- NbRuTe2 in P21/c: r2SCAN+rVV10 electronic density of states N(EF) with SO coupling 0.84 per eV per atom
- Ca2Ir5Ga4 intermetallic in Fmmm: r²SCAN electronic density of states N(EF) with SO coupling 0.70 per eV per atom
- Ta3Nb2Ir intermetallic in Cmmm: r²SCAN electronic density of states N(EF) with SO coupling 0.48 per eV per atom, cohesive energy with SOC 7.27 eV/atom
- magnesium iridium silicide (MgIrSi) in Pnma: r²SCAN electronic density of states N(EF) with SO coupling 0.35 per eV per atom, cohesive energy with SOC 4.99 eV/atom
- Pd3SbO8 in R-3m: r²SCAN electronic density of states N(EF) with SO coupling 0.29 per eV per atom
- barium gold silicide (BaAu5Si2) in Pnma: r²SCAN electronic density of states N(EF) with SO coupling 0.28 per eV per atom
- BaIn11Sn in C2/m: r²SCAN electronic density of states N(EF) with SO coupling 0.49 per eV per atom
- Sn in P63/mmc: r²SCAN electronic density of states N(EF) with SO coupling 0.53 per eV per atom